Simulation summary

* Zr2NbCo2 (#71): HSE06 average DOS within approximately ±0.2 eV of the Fermi level 0.606 states/eV per atom
* Ti2Mo2Rh (#139): PBEsol (remark: doubtful) intraband plasma energy for polarisation parallel to the c axis 2.496 eV, c-axis resistivity–mean free path product 48.48 10⁻¹⁶ Ω m²
* TiCuCoAl (F-43m): HSE06 (remark: doubtful: a missing or small moment may come from starting with too little spin, or none) B0 172 GPa
* TaPt2 (#63), +1.5% uniaxial deformation along [100]: AM05 average DOS within approximately ±0.2 eV of the Fermi level 0.470 states/eV per atom, E_strained − E_unstrained 4.080 meV per atom, applied uniaxial stress (σ > 0 for tension) 5.459 GPa
* Cu2NiSiO4 (#10), +1.6% uniaxial deformation along [001]: PBE0 mean atomic volume 10.1 Å³ per atom
* CsKTe (F-43m): PBEsol+SOC theoretical VBM–CBM gap 1.64 eV
* HfTa3Nb2Au2 (#107): PBEsol mean atomic volume 17.8 Å³ per atom
* bcc W: HSE06 average DOS within approximately ±0.4 eV of the Fermi level 0.330 states/eV per atom
* Nb5W (#12): HSE06 (remark: without LO-TO splitting) ω_max(Γ) 219 1/cm
* SO3 (#14): PBE0-1/3 theoretical VBM–CBM gap 9.23 eV
* ordered In0.5Ga0.5P (#156), at p = 1 GPa: PBEsol on HSE06 bands+SOC spherically averaged electron mobility μn (300 K) 2159 cm2/V·s, basal-plane component of the electron mobility tensor at 300 K 2400 cm2/V·s, electron mobility μe in the c direction at 300 K 1675 cm2/V·s, hole mobility μh at 300 K (averaged over directions) 184.6 cm2/V·s, hole drift mobility μp (⊥ c, T = 300 K) 218.5 cm2/V·s, out-of-plane (c-axis) hole mobility at 300 K 116.7 cm2/V·s [measured: In0.5Ga0.5P (alloy, F-43m): electron mobility 3000 cm²/(V s) (2e+15 carriers per cm³, 300 K, n-type, undoped), electron mobility 3000 cm²/(V s) (2e+15 carriers per cm³, 300 K, undoped, n-type), hole mobility 40 cm²/(V s) (1e+18 carriers per cm³, 300 K, p-type, Zn-doped)]
* HfV2O4 (#74): optPBE-vdW (remark: doubtful: it includes the strain energy of another functional's geometry) E_f -2.69 eV per atom
* K2BaSrI6 (C2/m): LDA conduction-band effective mass 0.76 mₑ
* Hg3ZnSe2Te2 (R3m): r2SCAN mean atomic volume 30.7 Å³ per atom
* Hf2Br5Cl (Amm2): HSE06+D3(BJ) theoretical VBM–CBM gap 0.68 eV
* ZnCd2Te3 (#36): HISS+SOC (remark: doubtful: it includes the strain energy of another functional's geometry) ΔH_mix relative to ZnTe (P63mc) and CdTe (P63mc) 3.571 meV per atom
* TiIrRhPb (#119): HSE06 average DOS within approximately ±0.2 eV of the Fermi level 0.086 states/eV per atom, G_Hill 85.62 GPa, polycrystalline Young's modulus (Hill) 226.4 GPa, C11 282.3 GPa, C12 181.2 GPa, C13 155.9 GPa
* TiRh4 (#139): r2SCAN (remark: doubtful) lowest zone-centre optic mode frequency (negative when imaginary) 47.37 1/cm
* Tl2PtBr2Cl4 (#139): PBEsol mean atomic volume 26.6 Å³ per atom
* Ge3Sc2SeTe5 (#160): HSE03 average DOS within approximately ±0.4 eV of the Fermi level 0.160 states/eV per atom
* InGeGaTe3 (#156): PBEsol (remark: without LO-TO splitting) ω_max(Γ) 141 1/cm
* ZrSn2S5Se (P3m1): LDA E_f -0.88 eV per atom
* Co7Ag (#225): r2SCAN+rVV10 magnetic moment 1.64 μB per atom
* CsNaPH (#156): PBEsol lowest zone-centre optic mode frequency (negative when imaginary) 84.53 1/cm, relative permittivity εr (electronic contribution, averaged over directions) 4.915, directionally averaged long-wavelength refractive index 2.217
* Hf2CrN3 (#71), biaxially strained by +0.75% in the (001) plane: HSE06 mean atomic volume 11.1 Å³ per atom
* InGa2AlSb4 (#25): PBEsol theoretical VBM–CBM gap 0.15 eV
* TiV2Si2 (#127): r2SCAN room-temperature resistivity 44.2 μΩ·cm
* GaAl2BAs4 (#156): HISS+SOC theoretical direct gap Eg,dir 0.973 eV
* CrAu3 (#221): PBEsol+DMFT maximum long-time d-shell magnetic moment in the paramagnetic phase 4.532 μB, maximum equal-time d-shell moment 4.587 μB
* LuCu2GaS4 (#82): PBEsol E_f -0.89 eV per atom
* half-Heusler ZrRhBi, biaxially strained by -1% in the (001) plane: r2SCAN E_strained − E_unstrained 3.120 meV per atom, average in-plane stress (tensile positive) -2.302 GPa
* LuNbN2 (#194): PBEsol E_f -1.70 eV per atom